{"formula": "Ag2AuSnS4", "sg": "I-42m, tetragonal", "xc": "DFT (r2SCAN)", "interband ε_2 at 3 eV": 3.0, "interband ε_2 at 5 eV": 6.0}